## HfSnGe2O8 (Cmmm), (010) facet, thickness t = 9.9 Å
HSE06 hybrid DFT results
ionization energy: 8.21 eV

## LiGdO2 (Pnma)
HSEsol results
largest spin moment on one atom: 6.849 μB

## CsMgI3 (P63/mmc), (10-10) facet, thickness t = 21.1 Å
r2SCAN meta-GGA results
electron affinity: 1.68 eV

## Cu2HgSnSTe3 (Cm), In atom occupying a Hg lattice site, 1 in every 4 substituted
HSE06 hybrid DFT results
density of states within about 0.4 eV of the Fermi level: 0.158 states/eV per atom

## Ta3B2 (P4/mbm), (101) facet, thickness t = 8.7 Å
DFT (PBEsol) results
surface energy: 3.95 J/m2

## Mg2AgPd3Zn2 (Fmmm)
SG4 results
formation energy: -0.50 eV/atom

## Ba4AuAg2 (C2/m), (110) facet, thickness t = 13.8 Å
r2SCAN-L results
remark: doubtful: it includes the strain energy of another functional's geometry
surface energy: 0.49 J/m2

## V2ZrCrN4 (Pmmm)
TM results
formation energy: -1.07 eV/atom

## Sc2ZrGa9 (P4/mmm), neutral B interstitial, 48 atoms per supercell
r2SCAN+SOC results
density of states within about 0.4 eV of the Fermi level: 0.340 states/eV per atom

## TaIrZn2 (I-4m2)
HSE06 hybrid DFT results
remark: doubtful: it includes the strain energy of another functional's geometry
formation energy: -0.37 eV/atom

## La2ScInO6 (P21/c), Pb atom occupying an In lattice site, 1 in every 4 substituted
DFT (PBEsol) results
net spin moment of the cell: 0.972 μB
largest spin moment on one atom: 0.142 μB

## Y2CoS2Te2O14 (P-1)
DFT (PBEsol) results
largest spin moment on one atom: 2.513 μB